Calculated properties

Q: What does r2SCAN+rVV10 give for Zr(0001) deposited on FeNi3(111)?
A: The work of separation W_sep is 4.51 J/m², the minimum atom–atom distance between film and substrate is 2.45 Å and the ΔΦ (Zr relative to FeNi3) is -0.751 eV.

Task: estimate the r2SCAN+rVV10 result for NbSb2(10-1) deposited on LiTl(100), coincidence cell 4.
Answer: work of separation W_sep 1.26 J/m², minimum atom–atom distance between film and substrate 2.55 Å and ΔΦ (NbSb2 relative to LiTl) 2.03 eV

Task: estimate the r2SCAN+rVV10 result for Nb(110) deposited on Cu3TaS4(110) (remark: this method failed a lab check: work of separation).
Answer: work of separation W_sep 2.74 J/m²

Task: estimate the r2SCAN+rVV10 result for Cmcm Y3Ge4(001) on R3m InSe(0001) (remark: this method failed a lab check: work of separation).
Answer: work of separation W_sep 0.774 J/m²

Task: estimate the r2SCAN+rVV10 result for Sr3Ti2O7(001) deposited on CaP(10-10).
Answer: work of separation W_sep 0.841 J/m², minimum atom–atom distance between film and substrate 2.36 Å and interface dipole potential step ΔV -1.68 eV

Task: estimate the r2SCAN+rVV10 result for P-4m2 AlInP2(100) [zincblende (110)] on R-3m Ba3Nb2O8(01-15).
Answer: work of separation W_sep 1.35 J/m², minimum atom–atom distance between film and substrate 1.79 Å and interface dipole potential step ΔV 1.40 eV

Task: estimate the r2SCAN+rVV10 result for Pm-3m LiTl(100) on I4/mcm Ba3SiO5(001) (remark: this method failed a lab check: work of separation).
Answer: work of separation W_sep 0.720 J/m²

Q: What does r2SCAN+rVV10 give for MgCl2 in bilayer form?
A: The ideal work of separation is 0.170 J/m², the shear stiffness is 9.55 GPa/nm and the vertical distance between the layers' facing surface atoms is 3.12 Å.

Task: estimate the r2SCAN+rVV10 result for Ti3SiC2(0001) deposited on α-W(100), coincidence cell 3.
Answer: work of separation W_sep 6.24 J/m², minimum atom–atom distance between film and substrate 2.37 Å and ΔΦ (Ti3SiC2 relative to W) 0.748 eV

Q: What does r2SCAN+rVV10 give for α-W(111) deposited on NiSb(0001)?
A: The work of separation W_sep is 3.84 J/m², the minimum atom–atom distance between film and substrate is 2.35 Å and the ΔΦ (W relative to NiSb) is -0.348 eV.

Q: What does r2SCAN+rVV10 give for Al(110) deposited on SrCN2(01-12) (remark: this method failed a lab check: work of separation)?
A: The work of separation W_sep is 0.900 J/m².

Q: What does r2SCAN+rVV10 give for I4/mmm La2O2Te(101) on Fm-3m CaO(100)?
A: The work of separation W_sep is 0.742 J/m², the minimum atom–atom distance between film and substrate is 2.43 Å and the interface dipole potential step ΔV is 0.0225 eV.